Q: What does r²SCAN on HSE06 geometries give for a pair made of C at the Si position and the Cu interstitial (C$_\text{Si}$–Cu$_\text{i}$) in α-quartz silicon(IV) oxide (charge 0, spin 1/2, about C2 symmetry, nucleus: O with 1 C at 1.28 Å and 1 Si at 1.67 Å, 2.82 Å from the atom with the most spin, mean of 2 alike) (remark: in a test radical the isotropic part was over 25% off the all-electron value)?
A: The a$_{iso}$(¹⁷O) is -16.9 MHz and the ¹⁷O axial hyperfine parameter b with A∥ = a + 2b is -7.32 MHz.

Task: estimate the rev-vdW-DF2 result for SiHCH3 adsorbed on Ni-terminated δ-Ni2Si(100) (axes b < a < c).
Answer: adsorbate net charge from Bader charge analysis 0.31 e, adsorbate-induced work function change, one adsorbate per 1.05 nm² -0.27 eV and highest harmonic vibrational frequency of the adsorbate 3034 cm^-1

Task: estimate the ωB97M-V//ωB97X-D3(BJ) result for the MoOCl⁻ + H dissociation channel of isolated Mo(O)HCl⁻ (remark: not checked against measurements; a ground state's spin is unsure).
Answer: E$_{diss}$ at 0 K 3.20 eV

Task: estimate the r²SCAN ΔSCF on r²SCAN+rVV10 geometries result for a surface Si atom (bonded to 4 Ni and Si, and to C of the adsorbate; level with the adsorbate-free surface's top heavy atom) beside intact adsorbed Mo(CO)6 on bare (010) surface of NiSi (space group Pnma, b < a and b < c) (adsorbate coverage of 0.89 per nm²) (remark: its lab check passed, but had no case like this; the thin slab distorts; the surface is metastable, as it has a lower form; at best metastable, as a reacted form is lower; a bond of the surface opens).
Answer: Si 2p3/2 core-level binding energy (CLBE, Fermi-level reference, aligned to one measured peak) 99.23 eV, ΔBE(Si 2p3/2) vs. the substrate peak -0.33 eV, initial-state contribution to the Si 2p3/2 core-level shift relative to the substrate peak -0.36 eV and screening component of the substrate-referenced silicon 2p3/2 binding-energy shift 0.03 eV

Task: estimate the r²SCAN result for MgO [Fm-3m] (in shear on (111) along [11-2], other stresses relaxed).
Answer: effective elastic constant of the slowest sound wave at shear strain γ = 14% 52.3 GPa and effective elastic constant of the slowest sound wave at shear strain γ = 17.5% 37.8 GPa

Q: What does r²SCAN+rVV10 give for the SrMoO$_3$(001)/wz-AlN(0001)/SrMoO$_3$(001) heterostructure in short circuit with MoO$_2$ electrode termination at both interfaces (8 cation planes thick, cubic perovskite SrMoO3 strained to fit the film, single domain, planes counted from the interface that the polarization points away from) (remark: not checked against measurements; an electrode reconstructed; an interface reacted)?
A: The DOS at the Fermi level in cation layer 7 is 0.0015 per eV per cation and the DOS at the Fermi level in cation layer 8 is 0.0068 per eV per cation.

Q: What does r²SCAN with HSE06 band edges give for Zr at the Si position (Zr$_\text{Si}$) in zinc-blende Ge$_{0.5}$Si$_{0.5}$?
A: The only stable charge state q is 0.00 e.

Task: estimate the r²SCAN on HSE06 geometries result for C at the Al position (C$_\text{Al}$) in w-aluminium nitride (charge -2, spin 1/2, about Cs symmetry, nucleus: N with 4 Al at 1.83 to 1.89 Å, 2.75 Å from the atom with the most spin) (remark: this charge is never the stable one).
Answer: e²Qq/h (¹⁴N) -0.52 MHz and spin-up minus spin-down electron count in the atom's Voronoi cell 0.023 electrons

Q: What does one-shot HSE06 on r²SCAN+rVV10 orbitals and geometries give for a slab model of the monoclinic HfO$_2$ (-111) surface (P21/c, free-standing, 5 cation layers) (relaxed in-plane lattice parameters, as-cut surface areas, clean surfaces) (remark: this method missed its lab check; the k-mesh can miss a band edge)?
A: The E$_{vac}$ − E$_{VBM}$(bulk) averaged over both surfaces is 8.02 eV.

Q: What does GGA-PBEsol give for Ag at the Ti position (Ag$_\text{Ti}$) in C54 titanium disilicide [Fddd] (remark: not checked against measurements)?
A: The relaxation volume ΔV$_{rel}$ is 3.6 Å^3, the rate of change of formation energy with (001) in-plane biaxial tensile strain is -38 meV/% and the strain coefficient of the formation energy for uniaxial stress along [100], tension positive is 7 meV/%.

Q: What does r²SCAN+rVV10//rev-vdW-DF2 give for the reaction Ru(EtCp)2(g) → Ru(s) + 19/2 C(s) + 9/2 CH4(g) (remark: this method missed its lab check, putting depositions too far uphill)?
A: The ΔE$_{elec}$ of reaction is -4.83 eV, the reaction free energy ΔG(T = 200 °C, p$_i$ = 1 bar for each gas) is -7.13 eV, the reaction free energy ΔG(T = 300 °C, p$_i$ = 1 bar for each gas) is -7.55 eV and the reaction free energy ΔG(T = 400 °C, p$_i$ = 1 bar for each gas) is -7.95 eV.

Q: What does HSE06 on r²SCAN geometries give for an O atom (bonded to 1 In, 1 Ga and 1 Zn; to 1 In, 1 Ga and 2 Zn without the defect; 2.54 Å from the defect) at an O vacancy holding one H (charge +1; as H on metal; the missing O was bonded to 2 In and 1 Ga; nearest metals In at 2.0 Å, In at 2.2 Å, Ga at 2.9 Å, Ga at 3.1 Å and Zn at 3.2 Å) in amorphous InGaZnO4 of low density (5.53 g/cm³) (remark: such values missed their lab check; a learned potential made the glass)?
A: The NQCC C_Q for ¹⁷O is 5.09 MHz.

Task: estimate the scalar-relativistic LDA result for an isolated pair of neutral Be and Rb atoms (lowest electronic state found, relative to the separate atoms) (remark: not checked against measurements).
Answer: pair potential V(r) at r = 0.1 Å 10249.4 eV, pair potential V(r) at r = 0.125 Å 7090.8 eV, pair potential V(r) at r = 0.15 Å 5124.1 eV, pair potential V(r) at r = 0.2 Å 2947.7 eV, pair potential V(r) at r = 0.25 Å 1883.0 eV and pair potential V(r) at r = 0.3 Å 1298.0 eV

Task: estimate the LAK on r²SCAN geometries result for an In atom (neighbours O at 2.13, 2.15, 2.16, 2.23, 2.30 and 2.35 Å; nearest metal Zn at 3.01 Å; 4.98 Å from the defect) at an O vacancy (charge +1; the missing O was bonded to 2 In and 2 Zn; nearest metals In at 1.7 Å, In at 2.1 Å, Zn at 2.4 Å, Zn at 2.7 Å and Zn at 2.9 Å) in a-InGaZnO (In:Ga:Zn = 5:1:6) (remark: not checked against measurements; a learned potential made the glass; it may ionize in a larger cell; the isotropic part lacks core polarization; this form is never the stable one in HSE06).
Answer: ¹¹⁵In hyperfine tensor average (A$_{xx}$ + A$_{yy}$ + A$_{zz}$)/3 55.2 MHz, principal value of A(¹¹⁵In) with the smallest magnitude 53.2 MHz, principal value of A(¹¹⁵In) with the second-largest magnitude 53.3 MHz and principal value of A(¹¹⁵In) with the largest magnitude 59.1 MHz

Task: estimate the LDA result for wurtzite AlN with Lu on 33.3% of the cation sites ((0001) film at -3% biaxial strain, one quasi-random Al32Lu16N48 cell, lowest unconstrained path found for polarization reversal in 48 formula units) (remark: not checked against measurements).
Answer: ΔE$_{sw}$ (switching barrier) 56.2 meV per formula unit

Task: estimate the transition-state theory on HSE06-D3(BJ)//r²SCAN+rVV10 result for MoCl5 adsorbed on a full inhibitor layer of CF3COOH (bound by CF3COOH + OH* → C2O2F3* + H2O; 3.6 per nm²) on a-Al$_2$O$_3$ (7.2 OH/nm²) (10 Pa gas pressure, 1.11 nm² cell) (remark: not checked against measurements; one patch of a glass that a learned potential made; the slab has a lower form; with estimated vibrations).
Answer: lg θ$_{eq}$ for molecular adsorption at 400 °C, with no reactions considered -10.4

Task: estimate the RPBE//r²SCAN+rVV10 result for the reaction NH3(g) → NH2* + H* (dissociative adsorption; NH2 goes to the Si atom and H to the C atom) at an atom of a step's edge and a top atom bonded to it (bare C and bare Si) on otherwise hydrogen-covered (0001) face of 4H-SiC with bilayer steps (surface cell area 2.62 nm²) (remark: not checked against measurements).
Answer: adsorption energy of the reactant before it reacts (negative values mean binding) -1.20 eV and reaction energy ΔE, separated reactants → product -2.83 eV

Task: estimate the a mean-field microkinetic model on r²SCAN+rVV10//rev-vdW-DF2 (worse than guessing on published processes) result for RhCl3 + HI + H2 thermal ALD of Rh on an Rh(111) substrate, reactants dosed in the order listed (doses: 10 Pa for 2 s then 100 Pa for 10 s then 100 Pa for 10 s, with 5 s purges) (remark: this model missed its lab check; the slab's lower magnetic state isn't used; unlimited, CVD-like growth from an endless supply of gas).
Answer: net Rh deposition per ALD cycle at 400 °C 6.5 atoms/nm²

Q: What does ωB97M-V//ωB97X-D3(BJ) give for the gas-phase ion-pair formation e⁻ + Zr(NMe2)4 → Zr(NMe2)3⁺ + NMe2⁻ + e⁻ (remark: not checked against measurements)?
A: The thermochemical threshold E$_{th}$(0 K) is 8.49 eV.

Task: estimate the transition-state theory on r²SCAN+rVV10 result for the reaction N-H* + SiH2I2 → N-SiH2I* + HI (first ligand exchange) on β-phase Si$_3$N$_4$(0001) with surface group densities of 6.0 nm⁻² (NH$_2$) and 6.0 nm⁻² (NH) (surface cell area 1.50 nm²) (remark: this method missed its lab check on barriers; the products lie above the transition state).
Answer: log10(k/s⁻¹) from the adsorbed state at 300 °C 10.5 and log10(k/s⁻¹) from the adsorbed state at 400 °C 10.8

Q: What does r²SCAN-D4//ωB97X-D3(BJ) give for gaseous ZnCl2(SMe2) (name: dichloro(dimethyl sulfide)zinc) (remark: not checked against measurements)?
A: The vertical IP is 9.30 eV, the adiabatic ionisation energy (cation relaxes to weakly associated fragments) is 8.78 eV, the electron affinity E(optimized neutral) − E(optimized anion) is 0.70 eV and the vertical detachment energy of the anion is 1.95 eV.

Q: What does r²SCAN give for an O atom (bonded to 1 In and 4 Zn; 2.87 Å from the defect) at interstitial H (charge +1; as a hydroxyl; nearest metals Zn at 2.4 Å, Zn at 2.4 Å, Zn at 2.4 Å, Zn at 2.5 Å and Zn at 2.5 Å) in amorphous In-Zn oxide (In:Zn = 1:5) (remark: such values missed their lab check; a learned potential made the glass)?
A: The NQCC C_Q for ¹⁷O is -2.14 MHz and the EFG asymmetry parameter η is 0.70.

Task: estimate the transition-state theory on r²SCAN+rVV10 result for the etch step (*Si)2(*SiF)SiF + HF(g) → (*Si)2SiF2 + *SiHF (HF breaking the Si-Si dimer bond; biaxially strained by +2%) on silicon (100) surface in the 2×1 reconstruction with one fluorine atom at each end of every dimer (1.23 nm² supercell) (remark: this method missed its lab check on barriers).
Answer: log10(r/s⁻¹) for barrier crossing per vacant site from the gas at 1 Torr and 25 °C -15.3, log10(r/s⁻¹) for barrier crossing per vacant site from the gas at 1 Torr and 250 °C -7.4, log10(r/s⁻¹) for barrier crossing per vacant site from the gas at 1 Torr and 600 °C -3.0, log10(k/s⁻¹) for barrier crossing from the adsorbed state at 25 °C -11.2, log10(k/s⁻¹) for barrier crossing from the adsorbed state at 250 °C -1.1 and log10(k/s⁻¹) for barrier crossing from the adsorbed state at 600 °C 4.3

Q: What does rev-vdW-DF2 give for an interstitial C atom beneath the NbSi$_2$(10-12) surface with Si termination (C areal density 1.0 nm⁻², energetically preferred site between 2.15 and 4.3 Å deep)?
A: The perpendicular height of carbon measured from the outermost atoms of the clean surface is -4.58 angstrom, the shortest C–Si distance is 1.98 angstrom and the Bader charge on C is -2.33 e.

Q: What does r²SCAN on r²SCAN+rVV10 geometries give for a slab model of the monoclinic Hf$_{0.5}$Zr$_{0.5}$O$_2$ (010) surface (P21/c, free-standing, 6 cation layers) (layered order with Hf and Zr each on every other plane, no surface passivation) (remark: not checked against measurements)?
A: The E$_{surf}$ (mean of both faces) is 1.47 J m-2, the ΔE$_{tot}$ w.r.t. the bulk P21/c phase is 404.7 meV per cation and the magnitude of the vacuum potential step across the slab is 0.02 eV.

Q: What does r²SCAN ΔSCF on r²SCAN+rVV10 geometries give for a Si atom (bonded to 2 N and 2 C) of intact adsorbed SiMe2(NMe2)2 on p(2×2)-O/Ir(111) (0.25 ML, fcc hollow) (adsorbate coverage of 0.98 per nm²) (remark: not checked against measurements; the hole is probably overscreened in this small cell)?
A: The core-level Si 2p3/2 binding-energy shift (relative to Si bonded to 2 N and 2 C in gaseous SiMe2(NMe2)2, after adding the adsorbate-free surface's work function) is 0.71 eV and the final-state (screening) part of the Si 2p3/2 shift (relative to Si bonded to 2 N and 2 C in gaseous SiMe2(NMe2)2, after adding the adsorbate-free surface's work function) is -1.66 eV.

Q: What does ωB97M-V/SMD//B3LYP-D4 with no outer waters give for the [Co(SO$_4$)$_2$(H$_2$O)$_4$]²⁻ anion in water (octahedral, quartet, ligand bound by 2 sulfuryl O; ligand, in any protonation state: sulfate)?
A: The lowest Wiberg bond order from Co to the ligand's sulfuryl O is 0.18, the highest Wiberg bond order from Co to the ligand's sulfuryl O is 0.20, the lowest Co–OH2 Wiberg bond index is 0.15 and the largest Co–water Wiberg bond order is 0.16.

Q: What does RPBE//r²SCAN+rVV10 give for the reaction Zn(C2H5)2(g) → ZnC2H5* + C2H5* (dissociative adsorption) at the two atoms of one dimer (bare As and bare As) on bare GaAs (001) slab with a c(4×4)β surface reconstruction (for the centre dimer of a block in a cell of 1.28 nm²) (remark: r2SCAN+rVV10 missed its lab check on barriers; other bonds change too; the saddle covers only part of the step)?
A: The ΔE‡ (from the adsorbed state) is 1.25 eV and the TS energy vs. separated reactants is 1.68 eV.

Q: What does PBE0-D3(BJ)//ωB97X-D3(BJ) give for the gas-phase dissociative ionization e⁻ + GeCl3(StBu) → GeCl2(StBu)⁺ + Cl + 2 e⁻ (remark: not checked against measurements)?
A: The thermochemical threshold E$_{th}$(0 K) is 11.06 eV.

Task: estimate the GGA-PBEsol result for polar orthorhombic (Pca21) Hf0.25Zr0.75O2 with Ca on 3.12% of the cation sites and compensating vacancies on 1.56% of the O sites (stress-free, one quasi-random Zr24Hf7CaO63 cell) (remark: not checked against measurements).
Answer: bulk modulus (Voigt–Reuss–Hill average) 206 GPa and G$_H$ 99 GPa

Q: What does r²SCAN on r²SCAN+rVV10 geometries give for 180° domain wall on (100) in ferroelectric orthorhombic Pca2_1 HfO$_2$ with N substituted for O at the wall (with the tetragonal pattern reversed and the polar layers in register, charge -1, defect at (0.25, 0.25, 0.25) of the non-polar parent's cell, 4-fold O site, one defect per 51 Å² of wall) (remark: not checked against measurements; uncorrected for its images' field, which can attract the wall)?
A: The trapping energy of the defect at the domain wall, positive if attractive is -0.008 eV and the abs(ΔE) between the two domains is 0.002 eV.

Task: estimate the LAK with a full core hole on r²SCAN geometries result for an O atom (neighbours Ga at 1.85 Å (which has 4 O), Zn at 1.99 Å (5 O), In at 2.19 Å (6 O)) in a-InGaZnO (In:Ga:Zn = 2:1:2) (no defects, quench #3, broadening = 1 eV, energy calibrated to expt. ZnO peak) (remark: such values missed their lab check; a learned potential made the glass).
Answer: O K-edge XANES onset energy at σ = 0.25 Mb 531.91 eV, O K-edge absorption centroid position in the 528–548 eV window 538.41 eV, E$_{peak}$ (O K-edge XAS, peak 1 of 3) 536.0 eV, position of the 2nd of 3 oxygen K-edge absorption peaks 538.7 eV and O K-edge XAS peak energy E$_{peak}$ (3rd of 3) 544.5 eV